Computed values

Ti₆VCrMn₈ (I4/mmm) by r²SCAN -> formation energy -0.04 eV/atom
Zr₂NbNi₄Si₄ (Imm2) by MACE-MPA-0 (machine-learned potential) -> formation energy -0.81 eV/atom
YbRu₂O₄ (P2/m) by r²SCAN -> formation energy -1.52 eV/atom
PbHg₄S₃Te₂ (I4/mmm) by r²SCAN -> formation energy -0.14 eV/atom
ScNb2O6 (P21/c) by GGA-PBEsol -> formation energy -2.99 eV/atom
Hg2Be3Se5 (R3m) by GGA-PBEsol -> formation energy -0.44 eV/atom
MgHgS₂ (Cm) by TPSS (remark: doubtful: it includes the strain energy of another functional's geometry) -> formation energy -0.79 eV/atom
IrCo₂Ni₂Si₁₀ (R3m) by revTPSS (remark: doubtful: it includes the strain energy of another functional's geometry) -> formation energy -0.51 eV/atom
Ca₃HfGeO₇ (I4mm) by vdW-DF-cx (remark: doubtful: it includes the strain energy of another functional's geometry) -> formation energy -2.95 eV/atom
AgCl₄ (C2/m) by PET-MAD-S 1.6 (machine-learned potential) (remark: doubtful: it includes the strain energy of another functional's geometry) -> formation energy -0.28 eV/atom
Sn₂BiSbSe₂S₃ (Cm) by PET-OMat-S (machine-learned potential) -> formation energy -0.33 eV/atom
YSO (P1) by HSE (remark: doubtful: it includes the strain energy of another functional's geometry) -> formation energy -2.56 eV/atom
MoWTiHf₂N₅ (Imm2) by MACE-MPA-0 (machine-learned potential) -> formation energy -1.14 eV/atom
Au5NiP (P4/mmm) by LAK (remark: doubtful: it includes the strain energy of another functional's geometry) -> formation energy 0.28 eV/atom
Y₃Au₂Cu₃ (P-62m) by SG4 -> formation energy -0.41 eV/atom
NaAlGeSe₄ (I-4) by WC -> formation energy -0.67 eV/atom
PbZn₄S₄Te (Imm2) by HSE -> formation energy -0.70 eV/atom
AgVO3 (R-3) by GGA-PBEsol -> formation energy -1.70 eV/atom
Sr₂Au₆In (Fm-3m) by HSE (remark: doubtful: it includes the strain energy of another functional's geometry) -> formation energy -0.50 eV/atom
MoCoPt₂ (P4/mmm) by r²SCAN (remark: doubtful: it includes the strain energy of another functional's geometry) -> formation energy -0.08 eV/atom
TiNiGe (P-6m2) by GGA-PBEsol -> formation energy -0.66 eV/atom
ScMn₂Zn₄ (I4/mmm) by MACE-MPA-0 (machine-learned potential) (remark: not the ground state) -> formation energy -0.12 eV/atom
LaCoPdSb₂ (P4/nmm) by SevenNet-0 (machine-learned potential) -> formation energy -0.75 eV/atom
InNbS3 (P21/m) by r²SCAN+D3(BJ) -> formation energy -0.91 eV/atom
Ag₂FeSnS₄ (Fmm2) by LDA (remark: doubtful: it includes the strain energy of another functional's geometry) -> formation energy -0.29 eV/atom; vs experiment: Ag2FeSnS4 (phase not stated): formation enthalpy = -0.42776 eV/atom (298 K, extrapolated from 452-538 K EMF data)
Mg2TiSiN4 (Pmn21) by GGA-PBEsol -> formation energy -1.30 eV/atom
Hf₂Si₂CGe₃ (Cmm2) by HSE (remark: doubtful: it includes the strain energy of another functional's geometry) -> formation energy 0.19 eV/atom
C₁₂H₁₂Cl₄N₂Pt (P-1) by r²SCAN+rVV10 (remark: doubtful: it includes the strain energy of another functional's geometry) -> formation energy -0.22 eV/atom
Ba4NiTaO8 (Cmmm) by r²SCAN -> formation energy -2.83 eV/atom
Sc₂Ti₆AsP₃ (Amm2) by LAK (remark: doubtful: it includes the strain energy of another functional's geometry) -> formation energy -1.01 eV/atom
Mg₈S₃Se₄Te (P4/mmm) by HSE (remark: doubtful: it includes the strain energy of another functional's geometry) -> formation energy -1.37 eV/atom
GeSn₂S₃Se₃ (R3) by HSE (remark: doubtful: it includes the strain energy of another functional's geometry) -> formation energy -0.29 eV/atom